We ran r2SCAN on the (0001) face of Ga3Y5 (space group P6_3/mcm) and found that its work function is 2.88 eV.
We ran r2SCAN on the (11-20) face of CuPt3Y2 (space group P6_3/mmc) and found that its work function is 3.99 eV.
We ran r²SCAN+rVV10 on the (110) surface of ThOsB4 (space group Cmmm) and found that its work function is 4.17 eV.
When the (1 0 3) face of Sb4Sc5Se (space group Immm) is calculated with r²SCAN+rVV10, the work function is 4.09 eV.
We ran RPBE on the (0 1 2) face of GePd4Sb (space group Pnma) and found that its work function is 4.36 eV.
When the (120) surface of HfZr5Si4 (space group P4/m) is calculated with r2SCAN, the work function is 3.70 eV.
When the (1 1 1) face of Co3Pt5 (space group Cmmm) is calculated with r2SCAN, the work function is 4.96 eV.
We ran r2SCAN on the (1 0 0) face of B19 IrW and found that its work function is 4.99 eV.
When the (1 0 1) face of Mg6Pt (space group Cmcm) is calculated with r2SCAN, the work function is 3.54 eV.
We ran r2SCAN on the (0 0 1) face of Al4Nb2Zr (space group I4/mmm) and found that its work function is 3.54 eV.
When the (1 0 1) face of CuAl2-type iron hemiboride is calculated with RPBE, the work function is 4.04 eV. In experiments on Fe2B (I4/mcm), the work function is 3.3 eV.
When the (2 1 0) face of Al2NTa3 (space group P4_132) is calculated with r2SCAN, the work function is 4.03 eV.
When the (10-10) face of MgN2Ti (space group P6_3/mmc) is calculated with r2SCAN, the work function is 3.23 eV.
When the (01-12) face of germanium ditelluride (GeTe2) (space group P-3m1) is calculated with r²SCAN+rVV10, the work function is 5.18 eV.
We ran r2SCAN on the (211) surface of Lu2Pd2Sn (space group P4/mbm) and found that its work function is 3.78 eV.
When the (1 1 1) face of Al4CoMg (space group Cmcm) is calculated with r2SCAN, the work function is 4.02 eV.
We ran r2SCAN on the (11-20) face of Al3Pa2Pt (space group P6_3/mmc) and found that its work function is 4.00 eV.
We ran r²SCAN+rVV10 on the (11-20) face of NiTi3Zn2 (space group P-3m1) and found that its work function is 4.37 eV.
We ran r2SCAN on the (11-23) surface of TlAuO2 (space group R-3m) and found that its work function is 5.83 eV.
When the (0 0 1) face of Ag3AuLa (space group P2_1/m) is calculated with r2SCAN, the work function is 4.08 eV.
When the (1 0 0) face of rock-salt titanium(III) nitride is calculated with r²SCAN+rVV10, the work function is 2.81 eV. In the lab, TiN (Fm-3m) shows a work function of 4.6 eV.
When the (1 1 2) face of GeRhZr (space group Pnma) is calculated with r2SCAN, the work function is 4.30 eV.
When the (0 1 1) face of Sn2Ta (space group Fddd) is calculated with r2SCAN, the work function is 4.20 eV.
We ran r2SCAN on the (2 0 1) face of BN3Zr4 (space group Cmmm) and found that its work function is 2.84 eV.
We ran r²SCAN+rVV10 on the (0001) face of Br2Ho2N (space group R-3m) and found that its work function is 4.12 eV.
We ran r²SCAN+rVV10 on the (1 0 0) face of NaCl-type praseodymium monophosphide and found that its work function is 3.87 eV.
We ran r2SCAN on the (10-11) face of Rh3Si2Sm (space group P6/mmm) and found that its work function is 4.34 eV.
When the (2 0 1) face of C3Ti2V2 (space group C2/m) is calculated with r²SCAN+rVV10, the work function is 3.77 eV.
We ran PBEsol on the (0 0 1) face of Al6Co5 (space group Immm) (ISPIN = 1) and found that its work function is 4.78 eV.
When the (10-10) surface of BaMo3Se3 (space group P63/m) is calculated with r2SCAN, the work function is 2.56 eV.
We ran r2SCAN on the (1 0 0) face of Fe5Ni7 (space group C2/m) and found that its work function is 4.61 eV.
When the (111) surface of Zr2SeS2 (space group Fddd) is calculated with r2SCAN, the work function is 4.57 eV.